RP Ca5Hf4O13, cell and ions fully relaxed at 0 GPa, Cmc2₁, Ruddlesden-Popper prototype axes ordered a ≤ b by PBEsol on r2SCAN+rVV10 geometries (remark: not checked against measurements) → mean Z*_aa(O) -2.64 e, bb component of the Born effective charge tensor averaged over O sites -2.64 e, average dynamical effective charge of oxygen in the c direction -2.57 e
Sr-substituted rutile TiO2 (12-f.u. supercell, 1 Sr_Ti, 1 oxygen vacancy), lowest-energy configuration found, relaxed to zero stress, space group P1, parent rutile axes with a ≤ b by PBEsol on r2SCAN+rVV10 geometries (remark: not checked against measurements; the rutile cell is probably only metastable; the rutile cell is partly reconstructed; the rutile cell can't hold a distortion that may lower it) → mean Z*_aa(O) -2.71 e, bb component of the Born effective charge tensor averaged over O sites -2.82 e, average dynamical effective charge of oxygen in the c direction -3.01 e
TiO2:In,H (rutile, 1 In_Ti + 1 H_i in 16 f.u.), lowest-energy configuration found, relaxed to zero stress, space group P1, parent rutile axes with a ≤ b by PBEsol on r2SCAN+rVV10 geometries (remark: not checked against measurements; the rutile cell can't hold a distortion that may lower it) → mean Z*_aa(O) -2.93 e, bb component of the Born effective charge tensor averaged over O sites -2.97 e, average dynamical effective charge of oxygen in the c direction -3.58 e, mean Z*_aa(H) 0.76 e, bb component of the Born effective charge tensor averaged over H sites 0.55 e, average dynamical effective charge of hydrogen in the c direction 0.46 e
perovskite-type BaTiO3 co-doped on the Ti sublattice with 1 Zn and 2 Ta per 8 formula units, most stable configuration found, fully relaxed, monoclinic Cm, pseudocubic a ≤ b ≤ c by PBEsol on r2SCAN+rVV10 geometries (remark: not checked against measurements) → mean Z*_aa(O) -2.95 e, bb component of the Born effective charge tensor averaged over O sites -2.90 e, average dynamical effective charge of oxygen in the c direction -2.90 e
RP Sr4Zr3O10, +2% biaxially strained (001) film, P21/c structure, axes as in the high-symmetry RP parent cell, a ≤ b by PBEsol on r2SCAN+rVV10 geometries (remark: not checked against measurements; the Ruddlesden-Popper cell can't hold tilts that may lower it) → mean Z*_aa(O) -2.72 e, bb component of the Born effective charge tensor averaged over O sites -2.72 e, average dynamical effective charge of oxygen in the c direction -2.70 e